First-principles data

orthorhombic K2TlInI4 [Fmmm]; DFT (r2SCAN); V/N: 49.0 Å3/atom
tetragonal LiMgAs [P4/nmm]; r2SCAN+rVV10; density: 2.98 g/cm³; energy relative to competing phases: 21 meV atom⁻¹; cohesive energy: 3.03 eV atom⁻¹
Ba2CoAsO6 [R-3m]; DFT (r2SCAN); ΔE_f: -2.17 eV atom⁻¹
rhombohedral HfTaFe3Co [R3m]; DFT (r2SCAN); net spin moment: 1.16 μB per atom
hexagonal Ca2Tb3Si3 [P6_3/mcm]; DFT-PBEsol (remark: 4f moments left out); maximum magnetic moment on an individual atom: 0.02 μB; magnetization: 0.01 T; abs(P(E_F)): 7 %
NiRh3Pt [Cm]; DFT-PBE; computed VBM–CBM gap: 0.00 eV
orthorhombic LiCrTcO4 [Imm2]; DFT (r2SCAN); net spin moment: 0.00 μB per atom
Co2SiO4 [I-42d]; r2SCAN+U; net spin moment: 0.00 μB per atom
cubic LiOsO3 [Im-3]; DFT (r2SCAN); computed VBM–CBM gap: 0.56 eV
orthorhombic GdRuB4 [Cmmm]; DFT (r2SCAN); maximum magnetic moment on an individual atom: 6.94 μB; magnetization: 0.00 T; abs(P(E_F)): 0.0 %; lowest energy among non-FM spin configurations, referenced to FM: -1 meV per magnetic atom
LaMn2Al2B [P4/mmm]; DFT-PBE; density: 5.42 g/cm³; energy relative to competing phases: 114 meV atom⁻¹; cohesive energy: 4.53 eV atom⁻¹; DOS(E_F): 0.58 per eV per atom
monoclinic Na2CoF6 [P2_1/c]; r2SCAN+U (remark: the magnetic order is undecided); net spin moment: 0.11 μB per atom